GaAlS₂Se [Cm, no. 8], Vac_S⁰ (2-fold site), 30-atom cell, from the pure elements by r2SCAN → E_form 2.18 eV
CaAu2In2 [I4/mmm], (100) surface, 4.3 Å film by HSE06 (remark: doubtful: it includes the strain energy of another functional's geometry) → surface formation energy 0.73 J m⁻²
ordered Sn₀.₅Ge₀.₅Se [Cm, no. 8], Vac_Ge⁰ (site 1 of 4), 48-atom cell, from the pure elements by r2SCAN → E_form 0.00 eV
Pt₃Sn₄ [R3̄m, no. 166] by r2SCAN → a-axis length 4.297 Å, lattice parameter c 27.92 Å
Mo₃SnS₆Se₂ [P3m1, no. 156], Se_Mo⁰ (site 1 of 3), 36-atom cell by SG4 → DOS within ~0.4 eV of EF 0.139 states/eV per atom
Cu₂AgAl₃ [P4/mmm, no. 123] by PBEsol → DOS within ~0.4 eV of EF 0.311 states/eV per atom
ZnPbF₆ [R3̄, no. 148], (101̄0) surface, 4.6 Å film by HSE06 → electron affinity 8.10 eV
HfCo2NiSi5 [P3m1], Ge substituting for Si (site 5 of 5), 1 in 20 by r2SCAN+rVV10 → DOS within ~0.4 eV of EF 0.348 states/eV per atom
Cu₃N [Pm3̄m, no. 221], Mg_Cu, 1 in 24 by r2SCAN → a-axis length 3.795 Å, ⟨d⟩ from the doped site to its 2 NNs 1.982 Å, relative change in volume per atom 0.479 %
Cr₂Co₂NiPt₃ [Fmmm, no. 69] by PBEsol (remark: doubtful) → magnetization M 0.28 μB/atom
CoPt₂Al₄ [P2/m, no. 10] by PET-OMat-S (machine-learned potential) → formation energy from the elements -0.80 eV/atom
Sr2CdTeO6 [C2/m], neutral Li interstitial, 30-atom cell, from the pure elements by r2SCAN+rVV10 → E_form 0.86 eV
NiSb2 [Pa-3] by HSE12s → calculated band gap 0.00 eV
SnS₂ [Fd3̄m, no. 227], Cu_Sn, 25% Cu by r2SCAN → a-axis length 10.23 Å, ⟨d⟩ from the doped site to its 6 NNs 2.410 Å, relative change in volume per atom -5.924 %
YZnNiGe₂ [I4̄m2, no. 119], (100) surface, 4.0 Å film by PBEsol → surface formation energy 1.38 J m⁻²
Hf₂Zr₂TiSe₁₀ [Cm, no. 8], freestanding sheet, 1 layer by optPBE-vdW → IP 5.63 eV
AuCu₂Zn [I4̄m2, no. 119], (100) surface, 7.5 Å film by r2SCAN → average nearest-neighbour interatomic distance 2.609 Å, separation of the film's two opposite outermost atomic planes 5.650 Å, minimum nearest-neighbour distance 2.580 Å
Na3Ba3AsSb2 [P-62m] by BEEF-vdW → average electron effective mass 0.19 m_e
La4PdZn [P4/mcc], (101) surface, 7.0 Å film by r2SCAN (remark: doubtful: it includes the strain energy of another functional's geometry) → surface formation energy 0.75 J m⁻²
CsMoO₃ [P2₁/m, no. 11] by TASK → magnetization M 0.20 μB/atom
NdRhSi₃ [I4mm, no. 107], Ge_Si (4-fold site), 16.7% Ge by PBEsol → DOS within ~0.4 eV of EF 1.311 states/eV per atom, spin polarization P close to the Fermi level 75.87 %, total magnetic moment per cell 6.553 Bohr magnetons, maximum spin magnetic moment on a single atom 3.177 Bohr magnetons
ordered Hg₀.₂Zn₀.₈Te [R3m, no. 160] by PET-OMAD-S (machine-learned potential) → formation energy from the elements -0.34 eV/atom
Ti₂NbSi₂ [P4/mbm, no. 127] by revTPSS (remark: doubtful: it includes the strain energy of another functional's geometry) → formation energy from the elements -0.87 eV/atom
VO [P4/nmm], (100) surface, 12.6 Å film by HISS → calculated band gap 0.00 eV
FePd3 [R-3m], (11-20) surface, 4.1 Å film by HSE06 (remark: doubtful: it includes the strain energy of another functional's geometry) → surface formation energy 1.51 J m⁻²
HfTa₄Ti₃Si₄ [Amm2, no. 38] by BEEF-vdW → mean atomic volume 16.2 Å^3/atom
LaMo₂Si₂C [P4/mmm, no. 123], Al_Si, 1 in 8 by r2SCAN → DOS within ~0.4 eV of EF 0.471 states/eV per atom
MgRh₂ [Fd3̄m, no. 227], Ba_Mg, 1 in 8 by r2SCAN → DOS within ~0.4 eV of EF 0.871 states/eV per atom
In₂AlP₃ [C222₁, no. 20], Vac_P⁰ (next to 2 Al and 2 In), 24-atom cell, from the pure elements by PET-OMAD-S (machine-learned potential) → E_form 2.77 eV
Ga₃AlP₃As [Pm, no. 6], Vac_P⁰ (next to 4 Ga), 32-atom cell by HSE06 → calculated largest gap near EF 0.780 eV, calculated E_LUMO − E_HOMO 0.000 eV
MoSn₅ [I4/mcm, no. 140], Mo_Sn⁰ (9-fold site), 24-atom cell, Mo-rich by r2SCAN → E_form 2.14 eV
Pt₅Ni₄, slab model of the (001) surface, about 8 Å thick ({210} on the underlying cubic axes), with Au for the outermost Ni by HSE06 → DOS within ~0.2 eV of EF 0.463 states/eV per atom, spin polarization P close to the Fermi level -27.15 %, maximum spin magnetic moment on a single atom 1.384 Bohr magnetons